DFT results

Compound; Space group; Case; Functional; Remark; Result
tetragonal AlTaO₄; I4₁md, #109; Oᵢ; DFT-HSE06; further charges may be stable; "(0/-2) level relative to the valence band maximum 2.29 eV; (0/-2) level's depth below the conduction band minimum 1.99 eV"
orthorhombic Cu₃SbSe₃; Pnma, #62; V_Se, on the 8d position, fractional coordinates 0.16, 0.06, 0.84; DD-RSH-CAM; further charges may be stable; "(+2/+1) level relative to the valence band maximum 0.19 eV; (+2/+1) level's depth below the conduction band minimum 1.39 eV; (+1/0) level relative to the valence band maximum 0.63 eV; (+1/0) level's depth below the conduction band minimum 0.95 eV"